DFT results

formula  case  theory  Bader charge of Sr [e]  Hirshfeld moment of Sr [μB]  net spin moment [μB]  shortest Sr-S distance [Å]
Sr adatom on free-standing 1H-TaS2 monolayer with a Ta monovacancy  where it lands  rev-vdW-DF2  1.49  0.00  0  2.67